Simulation summary

crystal & case & theory & remark & result \\
\hline
the gas-phase oxidative addition Ir(acac)(CO) + CH4 → IrH(acac)(CH3)(CO) & acac: acetylacetonate & ωB97X-D3(BJ) & - & Hirshfeld charge at the Ir center of the product 0.27 e \\
clean (111) facet of Cu & reaction Ru(EtCp)2 → C14H17Ru* + H* (by C-H scission; Ru(EtCp)2 = bis(ethylcyclopentadienyl)ruthenium) at a full inhibitor layer of pyrrole (bound by pyrrole → C4H4N* + ½ H2; 4.0 per nm²), 1.48 nm² cell & rev-vdW-DF2//r2SCAN+rVV10 & not checked against measurements; a product has no bond to the surface, and might desorb & reaction energy with the products still adsorbed, referenced to the separated reactants 0.19 eV \\
vanadium–nickel neutral-atom pair in isolation & lowest electronic state found, head-on collision, by centre-of-mass energy & scalar-relativistic MP2 & not checked against measurements & apsis of the collision at 100 eV 0.905 Å; apsis of the collision at 300 eV 0.702 Å; apsis of the collision at 1000 eV 0.514 Å; apsis of the collision at 3000 eV 0.3544 Å \\
substitutional Lu on the Al site at the 180° domain wall lying in the (11$\bar{2}$0) plane of wurtzite AlN & the armchair inversion boundary, charge 0, one defect per 107 Å² of wall, wall moving held flat & HSE06 on r2SCAN+rVV10 geometries & not checked against measurements & ΔE‡ of the domain-wall step through the defect, easier direction 1.844 eV; barrier to the wall stepping through the defect in the less favourable direction 1.844 eV; E$_a$ for domain-wall motion past the defect (overall, easy direction) 2.109 eV; largest overall uphill energy for the domain wall to get past the defect, harder of the two directions 2.109 eV; activation energy for motion of an equal area of pristine domain wall 2.017 eV \\
reaction Mo(C6H6)2* → Mo(cyclo[CCHCHCHCHCH])(C6H6)* + H* on Mo/N-terminated β-Mo2N(001) & - & rev-vdW-DF2 & - & C-H bond length in the transition state (breaking bond) 1.56 Å; transition-state imaginary-mode wavenumber with immobile slab atoms, sign dropped 948 cm^-1; transition-state net Bader charge of the adsorbate -0.76 e; zero-point energy correction to the forward activation energy -0.12 eV \\
the reaction SiH2Br* → SiH2* + Br* on Si-terminated C49-TiSi2(021) (axes a < c < b) & - & harmonic transition-state theory on optB88-vdW//rev-vdW-DF2 & the same calculation in rev-vdW-DF2 missed its lab check on barriers & 200 °C forward rate constant, log10(k/s⁻¹) 6.0; 300 °C forward rate constant, log10(k/s⁻¹) 7.1; 400 °C forward rate constant, log10(k/s⁻¹) 8.0; log10 of the reverse rate constant in s⁻¹ at 300 °C, per site at unit coverages 4.3 \\
gaseous AlMe2(OSiMe3)⁻ & doublet, anion of: dimethyl(trimethylsiloxo)aluminium & ωB97X-D3(BJ) & the ion is at best metastable & Hirshfeld spin population on the trimethylsiloxo ligand 0.08 \\
gas-phase reaction As(O)H$_2$⁻ → As(O)H⁻ + H & - & ωB97M-V//ωB97X-D3(BJ) & not checked against measurements & ΔE$_{diss}$(0 K) 2.54 eV \\
pseudomorphic Ru on Ta(100) & - & rev-vdW-DF2 & the same calculation in r2SCAN+rVV10 missed its lab check on wetting & differential formation energy per atom of monolayer 1, unstrained bulk metal reference (wetting if negative) -0.78 eV; energy cost per atom of growing monolayer 2 from strain-free bulk metal 0.91 eV; energy cost per atom of growing monolayer 3 from strain-free bulk metal 0.61 eV; excess surface energy of the monolayer-covered substrate over the bare substrate, bulk-metal reference -1.15 J m-2; E$_b$ per atom at 1 ML vs. free atoms (positive = bound) 7.94 eV; energy change per atom on swapping the first monolayer with the substrate's outermost layer 0.42 eV \\
transition state of the gas-phase reaction Al(CH3CH(CH3)O)(CH3)2 + cyclo[NHSiH2NHSiH2] → Al(NHSiH2NHSiH2CH3)(CH3CH(CH3)O)(CH3) & singlet path; second reactant: a molecular model of a silazane ring of two Si; surface modeled: silicon nitride & ωB97X-D3(BJ) & - & breaking aluminum–carbon bond distance 2.09 Å; Mayer bond order for the Al-C bond being cleaved 0.65; breaking silicon–nitrogen bond distance 1.94 Å; Mayer bond order for the Si-N bond being cleaved 0.67; d(Al–N) of the forming bond 1.91 Å; Mayer bond order (MBO) of the Al–N bond being formed 0.67 \\
reaction Ti(CH3)2Cp2* → Ti(cyclo[CCHCHCHCH])(CH3)2(Cp)* + H* on Al-terminated Al3Ti(110) precovered with 2.7 CH3CH(CH2)CH3 per nm² & 1.87 nm² cell & optB88-vdW//rev-vdW-DF2 & the same calculation in rev-vdW-DF2 missed its lab check on clean surfaces' barriers; the barrier may be too high, as the path starts above the reactants' lowest state & transition-state energy referenced to the vapour-phase reactant 0.52 eV \\
amorphous HfSiO4 & one Ar atom, at one cell's lowest site, centred 2.63 Å from the nearest atom of the undisturbed glass, closest contact Ar to O 2.77 Å & PBE0-D3(BJ) on r2SCAN+rVV10 geometries & not checked against measurements; a learned potential made the glass & binding energy of the dissolved species in the host (free gas as zero, negative if bound) 0.09 eV \\
amorphous 1:1:2 indium-gallium-zinc oxide & O atom (bonded to 4 Zn; 2.58 Å from the defect) at an O vacancy holding two H (charge 0; as two H on metals; the missing O was bonded to 2 In and 2 Zn; nearest metals Zn at 2.1 Å, Zn at 2.2 Å, In at 2.2 Å, In at 2.5 Å and Zn at 3.5 Å) & HSE06 on r2SCAN geometries & such values missed their lab check; a learned potential made the glass & C_Q(¹⁷O) -2.60 MHz \\
polar orthorhombic (Pca21) ZrO2 with N on 1.56% of the anion sites and F on 1.56% of the anion sites & stress-free, Zr32O62NF cell & r2SCAN+rVV10 & - & density ρ 6.023 g/cm^3; effective frequency of the polar phonons 308 cm^-1 \\
gas-phase DEA reaction TaHF$_3$ + e⁻ → TaF$_3$ + H⁻ & - & PBE0-D3(BJ)//ωB97X-D3(BJ) & not checked against measurements & thermochemical onset at 0 K 2.05 eV \\
brookite TiO2 with 4 Si for Ti in 8 formula units & one quasi-random cell, stress-free & GGA-PBEsol & the same calculation in r2SCAN+rVV10 missed its lab check; these methods wrongly put other TiO2 phases below rutile; the brookite cell's phonons weren't tested & total energy referenced to the rutile polymorph -6.3 meV per formula unit \\